DFT-r2SCAN run on amorphous InGaZnO4 (cooled at 270 K/ps), O atom (bonded to 2 In and 1 Ga; 3.53 Å from the defect) at interstitial H (charge +1; as a hydroxyl; nearest metals Ga at 2.3 Å, In at 2.5 Å, Ga at 2.5 Å, Zn at 2.6 Å and Ga at 2.7 Å) (remark: not checked against measurements; a learned potential made the glass; without the cell's charged background, about 0.2 eV higher per unit of positive charge; with the core hole its sign may differ) finished: O 1s binding energy shift in the initial-state approximation, relative to the O mean in the pristine film = -0.48 eV, defect-induced initial-state shift in the O 1s binding energy of the same atom = 0.20 eV